First-principles data

## bare Ir(111), ordered monolayer of the thiol C11H22S (R-SH → RS* + ½ H2, R = undec-10-enyl), 4.49 molecules per nm², 2 per cell
optB88-vdW on rev-vdW-DF2 geometries results
remark: not checked against measurements; noisy by about 0.05 eV
φ (uncoated substrate): 5.77 eV